{"compound": "decomposition of surface-bound CF2C(O)O to surface-bound CFC(O)O and fluorine adatom on Ir(100)", "method": "rev-vdW-DF2", "remark": "not checked against measurements", "energy of reaction with all species adsorbed separately [eV]": -0.58}